Computed values

With DD-PBE0 on HSE06 geometries, we obtain for Fe on Ga's site next to interstitial H in wurtzite GaN (P63mc) (charge +1, spin 5/2, about C3v symmetry, nucleus: Ga with 4 N at 1.93 to 2.08 Å, 4.29 Å from the atom with the most spin) (remark: the isotropic part lacks core polarization) an A_iso(⁶⁹Ga) of 12.7 MHz and a Ga-69 dipolar hyperfine constant A_dip (A∥ = A_iso + 2A_dip) of 2.24 MHz.